Relaxed structures from a DFT study of these cases, among others:
- a bilayer of PtSSe (Se-Pt-S from the bottom) on GaS in AbbA BaC stacking; sites lettered from the bottom, anions in capitals, strained to a common lattice
- a bilayer of PtSSe (Se-Pt-S from the bottom) on GaS in AbbA CbA stacking; sites lettered from the bottom, anions in capitals, strained to a common lattice
- a bilayer of PtSSe (Se-Pt-S from the bottom) on GaS midway between AbbA BaC and AbbA CbA stacking; sites lettered from the bottom, anions in capitals, strained to a common lattice
- a bilayer of PtSSe (Se-Pt-S from the bottom) on GaS in AbbA AcB stacking; sites lettered from the bottom, anions in capitals, strained to a common lattice
- a bilayer of PtSSe (Se-Pt-S from the bottom) on GaS sliding from AbbA BaC to AbbA CbA stacking; sites lettered from the bottom, anions in capitals, strained to a common lattice
- a bilayer of PtSSe (Se-Pt-S from the bottom) on GaS with its upper layer shifted 1/6 of the cell's long diagonal from AbbA AcB stacking; sites lettered from the bottom, anions in capitals, strained to a common lattice
- a bilayer of PtSSe (Se-Pt-S from the bottom) on GaS with its upper layer shifted 5/12 of the cell's long diagonal from AbbA AcB stacking; sites lettered from the bottom, anions in capitals, strained to a common lattice
- a bilayer of PtSSe (Se-Pt-S from the bottom) on GaS with its upper layer shifted 7/12 of the cell's long diagonal from AbbA AcB stacking; sites lettered from the bottom, anions in capitals, strained to a common lattice

They can include metastable forms, forms that only their symmetry keeps from distorting, and reference structures, such as a clean host or a free molecule. Many lattices were held, and may come from another functional.

A free-standing sheet (2 Ga, 1 Pt, 3 S and 1 Se atoms), relaxed in r2SCAN+rVV10:
7
Lattice="3.1097 -1.7954 0 3.1097 1.7954 0 0 0 25" pbc="T T F"
S 0 0 7.003
Ga 2.073 0 8.073
Ga 2.073 0 10.511
S 0 0 11.582
Se 0 0 15.429
Pt 4.146 0 16.792
S 2.073 0 18.025

A free-standing sheet (2 Ga, 1 Pt, 3 S and 1 Se atoms), relaxed in r2SCAN+rVV10 with the layers' lateral shift held:
7
Lattice="3.1097 -1.7954 0 3.1097 1.7954 0 0 0 25" pbc="T T F"
S 0.009 0 7.129
Ga 2.082 0 8.199
Ga 2.066 0 10.637
S 6.209 0 11.707
Se 1.039 0 15.287
Pt 5.182 0 16.649
S 3.109 0 17.882

A free-standing sheet (2 Ga, 1 Pt, 3 S and 1 Se atoms), relaxed in r2SCAN+rVV10:
7
Lattice="3.1097 -1.7954 0 3.1097 1.7954 0 0 0 25" pbc="T T F"
S 0 0 7.312
Ga 2.073 0 8.382
Ga 2.073 0 10.82
S 0 0 11.89
Se 2.073 0 15.127
Pt 0 0 16.487
S 4.146 0 17.722

A free-standing sheet (2 Ga, 1 Pt, 3 S and 1 Se atoms), relaxed in r2SCAN+rVV10 with the layers' lateral shift held:
7
Lattice="3.1097 -1.7954 0 3.1097 1.7954 0 0 0 25" pbc="T T F"
S 6.215 0 7.281
Ga 2.069 0 8.351
Ga 2.077 0 10.789
S 0.005 0 11.859
Se 2.591 0 15.146
Pt 0.518 0 16.506
S 4.665 0 17.741

A free-standing sheet (2 Ga, 1 Pt, 3 S and 1 Se atoms), relaxed in r2SCAN+rVV10 with the layers' lateral shift held:
7
Lattice="3.1097 -1.7954 0 3.1097 1.7954 0 0 0 25" pbc="T T F"
S 6.218 0 7.259
Ga 2.072 0 8.329
Ga 2.075 0 10.767
S 0.001 0 11.837
Se 3.11 0 15.168
Pt 1.036 0 16.529
S 5.183 0 17.763

A free-standing sheet (2 Ga, 1 Pt, 3 S and 1 Se atoms), relaxed in r2SCAN+rVV10 with the layers' lateral shift held:
7
Lattice="3.1097 -1.7954 0 3.1097 1.7954 0 0 0 25" pbc="T T F"
S 0.003 0 7.283
Ga 2.075 0 8.353
Ga 2.072 0 10.792
S 6.216 0 11.861
Se 3.629 0 15.143
Pt 1.554 0 16.502
S 5.701 0 17.738

A free-standing sheet (2 Ga, 1 Pt, 3 S and 1 Se atoms), relaxed in r2SCAN+rVV10:
7
Lattice="3.1097 -1.7954 0 3.1097 1.7954 0 0 0 25" pbc="T T F"
S 0 0 7.326
Ga 2.073 0 8.396
Ga 2.073 0 10.834
S 0 0 11.903
Se 4.146 0 15.11
Pt 2.073 0 16.467
S 0 0 17.704

A free-standing sheet (2 Ga, 1 Pt, 3 S and 1 Se atoms), relaxed in r2SCAN+rVV10 with the layers' lateral shift held:
7
Lattice="3.1097 -1.7954 0 3.1097 1.7954 0 0 0 25" pbc="T T F"
S 6.212 0 7.126
Ga 2.066 0 8.196
Ga 2.079 0 10.634
S 0.01 0 11.704
Se 5.18 0 15.291
Pt 3.111 0 16.653
S 1.037 0 17.886

A free-standing sheet (2 Ga, 1 Pt, 3 S and 1 Se atoms), relaxed in rev-vdW-DF2:
7
Lattice="3.1295 -1.8068 0 3.1295 1.8068 0 0 0 25" pbc="T T F"
S 0 0 7.009
Ga 2.086 0 8.095
Ga 2.086 0 10.55
S 0 0 11.639
Se 0 0 15.406
Pt 4.173 0 16.776
S 2.086 0 18.008

A free-standing sheet (2 Ga, 1 Pt, 3 S and 1 Se atoms), relaxed in rev-vdW-DF2 with the layers' lateral shift held:
7
Lattice="3.1295 -1.8068 0 3.1295 1.8068 0 0 0 25" pbc="T T F"
S 0.011 0 7.131
Ga 2.097 0 8.218
Ga 2.077 0 10.673
S 6.247 0 11.762
Se 1.045 0 15.268
Pt 5.215 0 16.637
S 3.129 0 17.87

A free-standing sheet (2 Ga, 1 Pt, 3 S and 1 Se atoms), relaxed in rev-vdW-DF2:
7
Lattice="3.1295 -1.8068 0 3.1295 1.8068 0 0 0 25" pbc="T T F"
S 0 0 7.314
Ga 2.086 0 8.401
Ga 2.086 0 10.856
S 0 0 11.946
Se 2.086 0 15.108
Pt 0 0 16.476
S 4.173 0 17.71

A free-standing sheet (2 Ga, 1 Pt, 3 S and 1 Se atoms), relaxed in rev-vdW-DF2 with the layers' lateral shift held:
7
Lattice="3.1295 -1.8068 0 3.1295 1.8068 0 0 0 25" pbc="T T F"
S 6.254 0 7.28
Ga 2.081 0 8.367
Ga 2.091 0 10.822
S 0.005 0 11.912
Se 2.608 0 15.131
Pt 0.521 0 16.498
S 4.695 0 17.733

A free-standing sheet (2 Ga, 1 Pt, 3 S and 1 Se atoms), relaxed in rev-vdW-DF2 with the layers' lateral shift held:
7
Lattice="3.1295 -1.8068 0 3.1295 1.8068 0 0 0 25" pbc="T T F"
S 6.258 0 7.266
Ga 2.085 0 8.353
Ga 2.088 0 10.808
S 0 0 11.897
Se 3.13 0 15.143
Pt 1.042 0 16.51
S 5.216 0 17.745

A free-standing sheet (2 Ga, 1 Pt, 3 S and 1 Se atoms), relaxed in rev-vdW-DF2 with the layers' lateral shift held:
7
Lattice="3.1295 -1.8068 0 3.1295 1.8068 0 0 0 25" pbc="T T F"
S 0.004 0 7.301
Ga 2.091 0 8.387
Ga 2.084 0 10.843
S 6.253 0 11.931
Se 3.653 0 15.105
Pt 1.563 0 16.47
S 5.737 0 17.706

A free-standing sheet (2 Ga, 1 Pt, 3 S and 1 Se atoms), relaxed in rev-vdW-DF2:
7
Lattice="3.1295 -1.8068 0 3.1295 1.8068 0 0 0 25" pbc="T T F"
S 0 0 7.346
Ga 2.086 0 8.433
Ga 2.086 0 10.888
S 0 0 11.977
Se 4.173 0 15.068
Pt 2.086 0 16.431
S 0 0 17.668

A free-standing sheet (2 Ga, 1 Pt, 3 S and 1 Se atoms), relaxed in rev-vdW-DF2 with the layers' lateral shift held:
7
Lattice="3.1295 -1.8068 0 3.1295 1.8068 0 0 0 25" pbc="T T F"
S 6.249 0 7.131
Ga 2.077 0 8.218
Ga 2.094 0 10.672
S 0.012 0 11.761
Se 5.214 0 15.269
Pt 3.131 0 16.638
S 1.044 0 17.871

A free-standing sheet (2 Ga, 1 Pt, 3 S and 1 Se atoms), relaxed in optB86b-vdW:
7
Lattice="3.1244 -1.8039 0 3.1244 1.8039 0 0 0 25" pbc="T T F"
S 0 0 7.01
Ga 2.083 0 8.099
Ga 2.083 0 10.549
S 0 0 11.64
Se 0 0 15.397
Pt 4.166 0 16.771
S 2.083 0 18.006

A free-standing sheet (2 Ga, 1 Pt, 3 S and 1 Se atoms), relaxed in optB86b-vdW with the layers' lateral shift held:
7
Lattice="3.1244 -1.8039 0 3.1244 1.8039 0 0 0 25" pbc="T T F"
S 0.012 0 7.131
Ga 2.094 0 8.219
Ga 2.073 0 10.669
S 6.236 0 11.76
Se 1.043 0 15.263
Pt 5.206 0 16.635
S 3.123 0 17.87

A free-standing sheet (2 Ga, 1 Pt, 3 S and 1 Se atoms), relaxed in optB86b-vdW:
7
Lattice="3.1244 -1.8039 0 3.1244 1.8039 0 0 0 25" pbc="T T F"
S 0 0 7.313
Ga 2.083 0 8.401
Ga 2.083 0 10.853
S 0 0 11.944
Se 2.083 0 15.104
Pt 0 0 16.473
S 4.166 0 17.71

A free-standing sheet (2 Ga, 1 Pt, 3 S and 1 Se atoms), relaxed in optB86b-vdW with the layers' lateral shift held:
7
Lattice="3.1244 -1.8039 0 3.1244 1.8039 0 0 0 25" pbc="T T F"
S 6.244 0 7.279
Ga 2.078 0 8.367
Ga 2.088 0 10.818
S 0.005 0 11.909
Se 2.603 0 15.127
Pt 0.521 0 16.497
S 4.687 0 17.734

A free-standing sheet (2 Ga, 1 Pt, 3 S and 1 Se atoms), relaxed in optB86b-vdW with the layers' lateral shift held:
7
Lattice="3.1244 -1.8039 0 3.1244 1.8039 0 0 0 25" pbc="T T F"
S 6.248 0 7.264
Ga 2.082 0 8.352
Ga 2.085 0 10.803
S 0 0 11.893
Se 3.125 0 15.14
Pt 1.04 0 16.51
S 5.208 0 17.747

A free-standing sheet (2 Ga, 1 Pt, 3 S and 1 Se atoms), relaxed in optB86b-vdW with the layers' lateral shift held:
7
Lattice="3.1244 -1.8039 0 3.1244 1.8039 0 0 0 25" pbc="T T F"
S 0.004 0 7.295
Ga 2.087 0 8.383
Ga 2.08 0 10.834
S 6.243 0 11.924
Se 3.647 0 15.107
Pt 1.561 0 16.475
S 5.728 0 17.713

A free-standing sheet (2 Ga, 1 Pt, 3 S and 1 Se atoms), relaxed in optB86b-vdW:
7
Lattice="3.1244 -1.8039 0 3.1244 1.8039 0 0 0 25" pbc="T T F"
S 0 0 7.341
Ga 2.083 0 8.43
Ga 2.083 0 10.881
S 0 0 11.97
Se 4.166 0 15.068
Pt 2.083 0 16.434
S 0 0 17.673

A free-standing sheet (2 Ga, 1 Pt, 3 S and 1 Se atoms), relaxed in optB86b-vdW with the layers' lateral shift held:
7
Lattice="3.1244 -1.8039 0 3.1244 1.8039 0 0 0 25" pbc="T T F"
S 6.238 0 7.131
Ga 2.073 0 8.219
Ga 2.091 0 10.669
S 0.012 0 11.76
Se 5.205 0 15.263
Pt 3.126 0 16.635
S 1.042 0 17.871

A free-standing sheet (2 Ga, 1 Pt, 3 S and 1 Se atoms), relaxed in LDA:
7
Lattice="3.0849 -1.7811 0 3.0849 1.7811 0 0 0 25" pbc="T T F"
S 0 0 7.088
Ga 2.057 0 8.156
Ga 2.057 0 10.566
S 0 0 11.636
Se 0 0 15.364
Pt 4.113 0 16.716
S 2.057 0 17.924

A free-standing sheet (2 Ga, 1 Pt, 3 S and 1 Se atoms), relaxed in LDA with the layers' lateral shift held:
7
Lattice="3.0849 -1.7811 0 3.0849 1.7811 0 0 0 25" pbc="T T F"
S 0.008 0 7.216
Ga 2.064 0 8.284
Ga 2.05 0 10.695
S 6.161 0 11.765
Se 1.03 0 15.218
Pt 5.141 0 16.569
S 3.084 0 17.777

A free-standing sheet (2 Ga, 1 Pt, 3 S and 1 Se atoms), relaxed in LDA:
7
Lattice="3.0849 -1.7811 0 3.0849 1.7811 0 0 0 25" pbc="T T F"
S 0 0 7.42
Ga 2.057 0 8.488
Ga 2.057 0 10.9
S 0 0 11.972
Se 2.057 0 15.026
Pt 0 0 16.375
S 4.113 0 17.585

A free-standing sheet (2 Ga, 1 Pt, 3 S and 1 Se atoms), relaxed in LDA with the layers' lateral shift held:
7
Lattice="3.0849 -1.7811 0 3.0849 1.7811 0 0 0 25" pbc="T T F"
S 6.165 0 7.386
Ga 2.052 0 8.454
Ga 2.062 0 10.865
S 0.005 0 11.937
Se 2.571 0 15.051
Pt 0.514 0 16.4
S 4.628 0 17.61

A free-standing sheet (2 Ga, 1 Pt, 3 S and 1 Se atoms), relaxed in LDA with the layers' lateral shift held:
7
Lattice="3.0849 -1.7811 0 3.0849 1.7811 0 0 0 25" pbc="T T F"
S 6.168 0 7.368
Ga 2.055 0 8.437
Ga 2.059 0 10.848
S 0.001 0 11.919
Se 3.086 0 15.068
Pt 1.027 0 16.416
S 5.142 0 17.626

A free-standing sheet (2 Ga, 1 Pt, 3 S and 1 Se atoms), relaxed in LDA with the layers' lateral shift held:
7
Lattice="3.0849 -1.7811 0 3.0849 1.7811 0 0 0 25" pbc="T T F"
S 0.003 0 7.406
Ga 2.06 0 8.474
Ga 2.055 0 10.885
S 6.165 0 11.955
Se 3.6 0 15.026
Pt 1.541 0 16.373
S 5.656 0 17.584

A free-standing sheet (2 Ga, 1 Pt, 3 S and 1 Se atoms), relaxed in LDA:
7
Lattice="3.0849 -1.7811 0 3.0849 1.7811 0 0 0 25" pbc="T T F"
S 0 0 7.465
Ga 2.057 0 8.533
Ga 2.057 0 10.945
S 0 0 12.015
Se 4.113 0 14.969
Pt 2.057 0 16.313
S 0 0 17.526

A free-standing sheet (2 Ga, 1 Pt, 3 S and 1 Se atoms), relaxed in LDA with the layers' lateral shift held:
7
Lattice="3.0849 -1.7811 0 3.0849 1.7811 0 0 0 25" pbc="T T F"
S 6.164 0 7.211
Ga 2.051 0 8.279
Ga 2.061 0 10.69
S 0.007 0 11.76
Se 5.14 0 15.225
Pt 3.086 0 16.575
S 1.028 0 17.784

A free-standing sheet (2 Ga, 1 Pt, 3 S and 1 Se atoms), relaxed in r2SCAN+rVV10 with the layers' lateral shift held:
7
Lattice="3.1097 -1.7954 0 3.1097 1.7954 0 0 0 25" pbc="T T F"
S 3.109 1.786 7.201
Ga 2.072 -0.009 8.271
Ga 2.075 0.007 10.709
S 3.11 -1.784 11.779
Se 3.11 0.446 15.219
Pt 1.036 0.45 16.581
S 5.183 0.45 17.815
